crystal, space group, case, observed, method, remark, result
Ru2IrCo, P-6m2, "(11-20) surface, 5.3 Å film", -, PBEsol, -, WF 4.70 eV
Cr2Rh3, I4/mmm, "neutral He interstitial, 25-atom cell, Cr-rich", -, PBEsol, -, defect formation enthalpy ΔHf 4.28 eV
I4 S1 Tl6, "P4/mnc, tetragonal", "Te on the I site (TeI), substituted fraction x = 1/16", -, LDA, doubtful, total magnetic moment per cell 0.373 Bohr magnetons; maximum atom-resolved spin moment 0.176 Bohr magnetons
Fe1 Hf1 Ni1 Si2, "I-4m2, tetragonal", -, -, PET-OMat-S (machine-learned potential), -, ΔEf -0.68 eV atom⁻¹
Mn2 Pd1 Pt1 Te8, "C2/m, monoclinic", -, -, r²SCAN, -, total magnetic moment per atom 0.51 μB/atom
Au1 Fe4 Ti1, "F-43m, cubic", "Mn on the Ti site (MnTi), substituted fraction x = 1/4", -, PBEsol, doubtful, density of states within about 0.4 eV of the Fermi energy 1.048 states/eV per atom; spin polarization near EF -14.67 %; total magnetic moment per cell 29.77 Bohr magnetons; maximum atom-resolved spin moment 2.885 Bohr magnetons
B1 Cr2, "I4/mcm, tetragonal", "Cl on the B site (ClB), Cl doping level: 25%", -, r²SCAN, -, a-axis length 5.150 Å; c 4.397 Å; average bond length at the dopant site (10 nearest neighbors) 2.254 Å
Ca1 Ge2 Pd1 Pt1, "Cmme, orthorhombic", "In on the Ge site (InGe) (5-fold site), substituted fraction x = 1/12", -, r2SCAN+SOC, doubtful: it includes the strain energy of another functional's geometry, substitutional energy 0.28 eV
Mo1 S3 Se1 V1, "Cm, monoclinic", "two-dimensional structure, 2-layer-thick film", -, r2SCAN+D3(BJ)+SOC, -, density of states within about 0.2 eV of the Fermi energy 0.505 states/eV per atom
MgTi5Ni6, C2/m, "neutral Ti vacancy (site 1 of 3), 24-atom cell", -, r²SCAN, -, density of states within about 0.4 eV of the Fermi energy 0.820 states/eV per atom
Ir1 Li8 O6, "R-3, rhombohedral", -, "a = 5.415, c = 15.058 Å (Li8SnO6 type)", PBEsol, -, a-axis length 5.381 Å; c 14.92 Å
Y4Sc3, I4/mmm, "(110) surface, 12.1 Å film", -, HSE06, -, WF 2.71 eV
Ni2 Sn1 Zr2, "P4_2/mnm, tetragonal", "neutral vacancy on the Sn sublattice (VSn), 40-atom cell, chemical potentials of the pure elements", -, PBEsol, -, defect formation enthalpy ΔHf 3.61 eV
Au2 Ca1 Ga1 Ge1, "P4/nmm, tetragonal", -, -, WC, -, density of states within about 0.2 eV of the Fermi energy 0.395 states/eV per atom
Ru2PtNiAl4, R-3m, "(11-20) surface, 8.4 Å film", -, r²SCAN, -, average nearest-neighbor distance ⟨dNN⟩ 2.502 Å; film thickness t from the outermost nuclear positions 6.477 Å; shortest interatomic distance d_min 2.431 Å
Mn2 Zn5(100) surface, "C2/c, monoclinic", 11.7-Å-thick slab, -, HSE06, not the ground state, WF 4.14 eV
O4 Sn1 V1, "Cmmm, orthorhombic", -, -, PBEsol, -, computed band gap 0.00 eV
In3 Rh7, "C2/m, monoclinic", -, -, PBEsol, -, Debye characteristic temperature from elastic data 339.7 K
Al1 Mn1, "Pm-3m, cubic", "Co on the Mn site (CoMn), substituted fraction x = 1/16", -, HSE12s, -, density of states within about 0.4 eV of the Fermi energy 0.306 states/eV per atom; spin polarization near EF -31.67 %; total magnetic moment per cell 58.87 Bohr magnetons; maximum atom-resolved spin moment 4.226 Bohr magnetons
Ti2NbRu3, -, "(110) film, about 9 Å thick ({110} on the underlying cubic axes), with Ir for the outermost Ru", -, HISS, -, WF 4.78 eV
Li1 P1(010) surface, "P2_1/c, monoclinic", 4.9-Å-thick slab, -, HSE06, -, computed band gap 0.41 eV
Ca3 Zn4(010) surface, "Immm, orthorhombic", 4.4-Å-thick slab, -, MACE-MPA-0 (machine-learned potential), -, surface formation energy 0.71 J/m^2
perovskite SmScO3, -, -, -, r²SCAN, -, maximum atom-resolved spin moment 4.921 Bohr magnetons
Ga1 Hg1 V1 Zn1, "Pmmm, orthorhombic", -, -, PBEsol, -, density of states within about 0.4 eV of the Fermi energy 0.636 states/eV per atom; GH 59.66 GPa; Hill Young's modulus EH 154.9 GPa; VZn2Ga–VHg2Ga mixing energy (P4/mmm endmembers as reference) 16.51 meV/atom; Poisson's ratio from the Hill-averaged bulk and shear moduli 0.298; vL (polycrystal) 4.457 km/s